Simulation summary

Crystal & System & Method & Remark & Result \\
\hline
clean (10$\bar{1}$0) surface of GaN & B atom (bonded to 3 F, and to N of the surface) of intact adsorbed BF3, at a coverage of 1.01/nm² & r2SCAN+rVV10 & partly dissociated, with a bond stretched by over 18% & shortest bond length B-F 1.36 Å; longest bond length B-F 1.56 Å; bond length B-N (to the surface) 1.55 Å; height above the adsorbate-free surface's top heavy atom 1.5 Å \\
hydroxylated monoclinic HfO2(001), with 7.6 bridging OH per nm² & B atom (bonded to 3 F, and to O of the surface) of intact adsorbed BF3, coverage 0.95 per nm² & r2SCAN+rVV10 & - & shortest bond length B-F 1.38 Å; longest bond length B-F 1.50 Å; bond length B-O (to the surface) 1.46 Å; height above the adsorbate-free surface's top heavy atom 1.2 Å \\